First-principles data

When MnTi(SO4)3 (R3c, no. 161) is calculated with r²SCAN+U, the phonon free energy at 50 K is 94 meV atom⁻¹, the phonon free energy at 100 K is 93 meV atom⁻¹, the phonon free energy at 200 K is 84 meV atom⁻¹, the phonon free energy at 298 K is 70 meV atom⁻¹, the phonon free energy at 600 K is -6 meV atom⁻¹ and the phonon free energy at 1000 K is -158 meV atom⁻¹.